alpha-Al$_2$O$_3$ (R$\bar{3}$c, rhombohedral), $\mathrm{Zr_{Al}}$-$\mathrm{C_{Al}}$ pair, charge -1, spin 1/2, about C1 symmetry, nucleus: Al with 6 O at 1.81 to 2.04 Å, 3.13 Å from the atom with the most spin | hybrid DFT (HSE06) (remark: this charge is never the stable one; the isotropic part lacks core polarization) | ²⁷Al Fermi contact coupling A$_{iso}$ 17.7 MHz | axial part b of the aluminum-27 hyperfine interaction (A∥ = A$_{iso}$ + 2b) 1.75 MHz
Ge (Fd$\bar{3}$m, cubic), Cl interstitial at the Lomer dislocation, Burgers vector 1/2⟨110⟩, line along ⟨110⟩, glide plane (001), core structure: 5/7 ring, one defect per 16.1 Å of line | HSE06 on r²SCAN geometries (remark: not checked against measurements; an electronic state is unsure; the crystal between the cell's cores is strongly sheared) | most stable charge state at the dislocation core with the Fermi level 12% of the way up the gap 1 e | equilibrium charge state q in the bulk for E$_F$ = E$_{VBM}$ + 12% of E$_g$ 1 e
(001)-oriented polar orthorhombic Hf$_{0.5}$Zr$_{0.5}$O$_2$ (space group Pca2_1) between short-circuited (111)-oriented nickel electrodes, thickness: 8 cation planes, alloy: ordered, electrodes: fcc Ni strained to the film, model: abrupt single-domain, P reference: cubic fluorite, plane numbering: along P | r²SCAN+rVV10 (remark: not checked against measurements) | DOS(E$_F$) of cation plane 1 0.039 per eV per cation | DOS(E$_F$) of cation plane 2 0.0020 per eV per cation | DOS(E$_F$) of cation plane 3 0.00013 per eV per cation | DOS(E$_F$) of cation plane 4 1.2e-05 per eV per cation | DOS(E$_F$) of cation plane 5 2.8e-05 per eV per cation | DOS(E$_F$) of cation plane 6 0.00033 per eV per cation
V solute at the Σ5(310)[001] STGB in bcc Mo, solute coverage of one atom per 0.78 nm² | RPBE (remark: only its sign in r2SCAN was checked against measurements) | Rice-Wang change in cleavage work per impurity atom (negative when embrittling), impurity at its minimum-energy site on either cleaved surface -0.07 eV
normal-density SiO$_2$ continuous random network generated by bond switching, one Cl2 molecule, most stable site in a single supercell, center 2.88 Å from the nearest unperturbed host atom, shortest guest–host distance d(Cl–O) = 3.10 Å | r²SCAN+rVV10 (remark: not checked against measurements; the glass is a bond-switching model) | binding energy of the dissolved species in the host (free gas as zero, negative if bound) -0.50 eV | change in zero-point energy on dissolution 0.02 eV
•N=Si2 center near the interface of Si$_3$N$_4$ on Si(001), 3.0 Å into the amorphous Si3N4 from interface 1, total charge 0, reaction: N-H + H′2 → N-H′ + HH′ | r²SCAN+rVV10 (remark: one path at one site in one model; the products have a lower arrangement; not checked against measurements) | energy of the final state with respect to the neutral passivated site alone and a free H$_2$ molecule 0.62 eV
bare Ir(111) surface, band of the symmetric C-H stretch of CH3 bonded to Si (3 modes per cell) at the reacting site before the step SiMe3* → SiMe2* + Me* (earlier: SiMe3(NMe2) dissociates at its bond to NMe2), slab model with a cell area of 1.0 nm² | DFT (PBEsol) | average interatomic distance in the bonds that stretch 1.106 Å
A-type La$_2$O$_3$, $\mathrm{F_{O}}$-$\mathrm{Al_{La}}$ pair, charge 0, spin 1/2, on the O site with 6 La at a mean 2.73 Å, about C1 symmetry, nucleus: La with 6 O at 2.34 to 2.94 Å and 1 F at 2.72 Å, with the most spin | PBEsol on HSE06 geometries (remark: the cell is far too small for this state) | spin-up minus spin-down electron count in the atom's Voronoi cell 0.128 electrons
SiBrCl2 adsorbed on Si-terminated ZrSi2(021) (axes c < a < b) | rev-vdW-DF2 | total net Bader charge summed over the adsorbate atoms -0.48 e | adsorption-induced work function change at a coverage of one adsorbate per 0.92 nm² -0.02 eV | wavenumber of the stiffest harmonic adsorbate mode 528 1/cm
bare monoclinic HfO2(001), Cl atom (bonded to 2 Hf of the surface) of reacted SiCl4 (split into Cl3Si (on Hf and O) and Cl (on Hf)), coverage 0.95 per nm² | HSE06 ΔSCF on r²SCAN+rVV10 geometries (remark: its lab check passed, but had no case like this; the surface is metastable, as it has a lower form; includes a rearrangement of the slab; other products may be lower) | E$_B$(Cl 2p3/2) (adsorbate-free surface E$_{vac}$ = 0, calibrated to one experimental line) 204.73 eV
amorphous ZrSiO4, reaction Si-O + NH3 → Si-NH2 + H-O of one molecule with one Si-O bond, at the bond with the lowest transition state found | PBE0-D3(BJ) on r²SCAN+rVV10 geometries (remark: barely checked against measurements; a learned potential made the glass; probably about 0.2 eV too low, to judge by coupled cluster on molecules; the search is unsure in glasses with a metal; a higher saddle may lie on the way; includes the molecule's move from another atom, where it may react more easily) | E$_{TS}$ − E(lowest state of the molecule beside the bond) 1.09 eV
ordered In$_{0.125}$Al$_{0.875}$N (Cm, monoclinic), vanadium substituting for Al, atomically ordered alloy, substitution at the 4b Wyckoff site, 4 neighbouring N atoms, average site–N distance 1.90 Å | DFT (r2SCAN) | nearest-neighbour V–N distance, charge state +2 1.81 Å | magnitude of the V displacement from its lattice site for defect charge +2 0.02 Å | nearest-neighbour V–N distance, charge state +1 1.89 Å | magnitude of the V displacement from its lattice site for defect charge +1 0.04 Å | nearest-neighbour V–N distance, charge state 0 1.98 Å | magnitude of the V displacement from its lattice site for defect charge 0 0.06 Å
polar orthorhombic (Pca21) Hf0.5Zr0.5O2 with Ce on 12.5% of the cation sites, (001) film at -2% biaxial strain, one quasi-random Hf14Zr14Ce4O64 cell, uniform polarization reversal through the tetragonal structure | DFT (r2SCAN) (remark: not checked against measurements) | ΔE$_{sw}$ (switching barrier) 41.1 meV per formula unit | end-point energy difference of the switching path (final minus initial) at fixed dopant arrangement 4.7 meV per formula unit | P$_s$ along c (ΔP/2) 52.2 μC cm⁻²
wurtzite AlN (P63mc), Si on Al's site next to Y on Al's site, charge -1, atom: N with 1 Si at 1.80 Å, 2 Al at 1.84 to 1.85 Å and 1 Y at 2.25 Å, 1.8 Å from the defect | r²SCAN ΔSCF (remark: such values missed their lab check) | N 1s core-level shift (CLS) referenced to the ideal bulk crystal -1.12 eV | N 1s BE shift due to initial-state effects, relative to the perfect lattice -0.82 eV | screening contribution to the N 1s binding-energy shift with respect to the pristine crystal -0.30 eV
beta-Ga2O3 (C2/m), interstitial O, net spin 0 μB at charge 0 and 1 μB at charge -1, in a metastable form at charge 0 | DFT (r2SCAN) (remark: one charge is never the lowest (negative U); one vibration describes it poorly; the host also self-traps holes; such barriers missed their lab check, and real ones can be far lower) | ΔE$_b$ for hole capture, q = -1 (classical, from potential energy curves along the configuration coordinate) 0.02 eV
cubic (B1) AlN with 8.33% cation-site Si and 8.33% anion-site C substitution, zero stress, one Al$_{44}$Si$_4$C$_4$N$_{44}$ special quasirandom structure (SQS) | r²SCAN+rVV10 | effective CN of Al 6.0 | mean bond distance of Al to its bonded neighbours 2.023 Å | effective CN of Si 5.9 | mean bond distance of Si to its bonded neighbours 1.965 Å | effective CN of N 6.0 | mean bond distance of N to its bonded neighbours 2.019 Å
reaction Al(N(CH3)2)I* → Al(N(CH3)2)* + I* on Al/Cu-terminated η2-CuAl(001) (axes b < c < a) | rev-vdW-DF2 (remark: this method missed its lab check) | activation barrier relative to the adsorbed reactant 0.39 eV
(0001)-oriented beta-Si$_3$N$_4$ with surface concentrations of 6.0 NH$_2$/nm2 and 6.0 NH/nm2, reaction N-SiH2(NH2)* + NH3 → N-SiH(NH2)2* + H2 (co-reactant's ligand exchange; following N-H* + SiH2(NEt2)2 → N-SiH2(NEt2)* + HNEt2 and then N-SiH2(NEt2)* + NH3 → N-SiH2(NH2)* + HNEt2; the grafted Si is bonded to one NH of the surface), computational cell spanning 1.50 nm^2 | HSE06-D3(BJ)//r²SCAN+rVV10 (remark: r2SCAN+rVV10 missed its lab check on barriers) | energy barrier relative to the adsorbed reactants 1.49 eV | transition state energy E$_{TS}$ referenced to the non-interacting reactants 1.07 eV | reverse barrier from the adsorbed products 1.58 eV
rhombohedral AlLaO$_3$ (R$\bar{3}$c, rhombohedral), $\mathrm{N_{O}}$-$\mathrm{Mg_{Al}}$ pair, charge +2, atom: N with 2 O at 1.46 to 1.51 Å, 1 Al at 1.84 Å and 2 La at 2.42 to 2.66 Å, part of the defect | r²SCAN ΔSCF (remark: such values missed their lab check) | N 1s core-level binding energy shift relative to substitutional N on the O site in charge state -1 6.75 eV | initial-state contribution to the N 1s core-level shift relative to substitutional N on the O site in charge state -1 6.08 eV | final-state component of the N 1s CLS (vs. N_O with q = -1) 0.67 eV
process e⁻ + Mg(OH)(C5H7O2)(g) → Mg(OH)⁺(g) + C5H7O2(g) + 2 e⁻, acac: acetylacetonato | ωB97M-V//ωB97X-D3(BJ) (remark: not checked against measurements) | thermodynamic energy threshold E$_{thr}$ at 0 K 12.53 eV
Ta$_4$N$_3$ (tantalum nitride) (I4/mmm, tetragonal), migration of the H interstitial, ∥ [001], direction of lowest diffusivity, no quantum tunneling | RPBE + harmonic transition-state theory on rescaled r²SCAN geometries and vibrations (remark: not checked against measurements) | log10 diffusivity (m²/s, T = 100 °C) -49.1 | log10 diffusivity (m²/s, T = 400 °C) -29.6 | log10 diffusivity (m²/s, T = 800 °C) -20.7 | diffusion activation energy Q (from the slope of the Arrhenius plot at 400 °C) 3.23 eV | log10 of the diffusion pre-exponential factor D$_0$ (m²/s) at 400 °C -5.5
CuAl2 (I4/mcm), Ar on Al's site near Al on Cu's site | DFT (r2SCAN) (remark: not checked against measurements) | formation energy relative to that of off-center Ar on Cu's site -1.60 eV
the reaction HfBr4* + H* → HfBr3* + HBr* on Hf/N-terminated HfN(100) | harmonic transition-state theory on RPBE//rev-vdW-DF2 (remark: freeing the products takes more than this barrier; a reactant or product has no intact minimum) | log10(k$_f$/s⁻¹) at 200 °C, per site at unit coverages -20.8 | log10(k$_f$/s⁻¹) at 300 °C, per site at unit coverages -14.7 | log10(k$_f$/s⁻¹) at 400 °C, per site at unit coverages -10.5
Mg_3 on clean InP(110), before reaction with the surface | DFT (PBEsol) (remark: the same calculation in r2SCAN+rVV10 missed its lab check; may include a change of the surface itself; the flat form isn't level) | energy difference between heaped or upright and flat-lying structures (former minus latter) 1.57 eV
OsAl (Pm-3m), V migration by the vacancy mechanism, on Al's site, paired with a vacancy of Al, rich limits set by the pure elements or spontaneous vacancies, ignoring other compounds | optB86b-vdW on r²SCAN geometries (remark: the same calculation in r2SCAN missed its lab check; a lower, disordered structure isn't counted; diffusion in real samples may be far faster) | activation energy of diffusion with equilibrium vacancies, Os-rich 6.68 eV | activation energy of diffusion with equilibrium vacancies, Al-rich 7.41 eV
MoC (molybdenum carbide) (P$\bar{6}$m2, hexagonal), In diffusion by exchange with a vacancy, on the C sublattice, in a pair with one C vacancy | optB86b-vdW on r²SCAN geometries (remark: the same calculation in r2SCAN missed its lab check; an upper bound) | activation energy of diffusion at a fixed vacancy concentration 2.06 eV
Mn_6 on TiN(111):F, with F in all sites of the next N layer, most stable isomer lying flat on the surface | r²SCAN+rVV10 (remark: an idealized termination) | d$_{min}$(Mn-Mn) in the cluster 2.71 Å | closest contact with a surface F atom 2.24 Å | sum of the Bader charges of the cluster atoms 1.47 e | net Hirshfeld spin moment of the cluster 0.5 μ_B | cluster/support interaction energy with the isolated cluster kept at its adsorbed geometry (positive for attraction) 1.98 eV
excess In atom in non-crystalline Hf$_{41}$Si$_{11}$N$_{48}$, relaxed from the largest voids, site-averaged | DFT (r2SCAN) (remark: this method missed its lab check; a learned potential made the glass; single hops understate the barrier to diffusion) | activation energy of the lowest-barrier elementary jump 1.80 eV | solution energy at the saddle point of the lowest-barrier hop, relative to bulk In 3.24 eV
C-type Sc$_2$O$_3$, vacancy-mediated La diffusion on the Sc sublattice, path: the lowest for long-range travel, charge -3 | DFT (r2SCAN) (remark: not checked against measurements) | E$_m$ 2.74 eV
amorphous In-Ga-O with In:Ga = 1:2, O atom (bonded to 1 In and 2 Ga; 3.44 Å from the defect) at interstitial H (charge -1; as H on metal; nearest metals Ga at 1.7 Å, In at 1.9 Å, In at 2.4 Å, Ga at 2.9 Å and Ga at 3.4 Å) | DFT (r2SCAN) (remark: not checked against measurements; a learned potential made the glass; usually not the lowest form at this charge; without the cell's charged background, about 0.2 eV higher per unit of positive charge; with the core hole its sign may differ) | initial-state ΔBE(O 1s) vs. the O mean in the defect-free film -0.45 eV | initial-state ΔBE(O 1s) vs. the same atom without the defect -0.24 eV
3C-SiC, point defect $\mathrm{Mn_{Si}}$, 3C polytype, charge 0, spin 3/2, about Cs symmetry, nucleus: Si with 4 C at 1.87 to 1.89 Å, 3.12 Å from the atom with the most spin, mean of 2 alike | DD-PBE0 on HSE06 geometries (remark: the isotropic part lacks core polarization) | isotropic HFCC of ²⁹Si -14.2 MHz | b(²⁹Si) (A∥ = a + 2b) -1.02 MHz
In$_2$Se$_2$Te quintuple layer of α-In$_2$Se$_3$ type (Te-In-Se-In-Se from the top), E(AbCaB) − E(polar, fourfold metal below), AbCaB with sixfold metals and centred middle anion on its own relaxed lattice | DFT (PBEsol) (remark: not checked against measurements; rough, as the gap is nearly or fully closed; the gap closes away from the polar form, so it's sensitive to the k-mesh) | ΔE$_{tot}$ w.r.t. the polar polymorph 63.71 meV per 5-atom cell